DFT results

formula & space group & case & method & surface energy [J/m²] \\
\hline
Sr-Pd-Ga compound Sr$_2$Pd$_{12}$Ga$_7$ & P$\bar{6}$ & (10$\bar{1}$1) surface plane & r2SCAN & 1.26 \\
Li-Ca-Ag compound Li$_2$CaAg & Pnna & (101) surface plane & r2SCAN & 0.56 \\